Computed values

[r2SCAN on r2SCAN+rVV10 geometries] polar o-phase (Pca21) ZrO₂ (100) film with 6 layers of metal ions and vacuum on both sides, bulk P along [001], HCl surface density of 1 per 26 Å² on each of the two faces (remark: not checked against measurements; sensitive to the arrangement of H): magnitude of the difference between its faces' vacuum levels = 0.00 eV
[HSE06 on r2SCAN+rVV10 geometries] a free-standing (010) film of 6 cation layers cut from polar orthorhombic (Pca21) HfO2, polar axis c, with 1 H2O taken up on each face per 26 Å² cell (remark: not checked against measurements; sensitive to the arrangement of H): magnitude of the difference between its faces' vacuum levels = 0.01 eV, change in ionisation energy from the bare film (from the bulk band edge, mean of both faces) = -0.84 eV